Simulation summary

VCo2Al3 (space group P4/mmm)
functional: r²SCAN
calculated band gap: 0.00 eV

MnRu (space group Pm-3m)
functional: r²SCAN
calculated band gap: 0.00 eV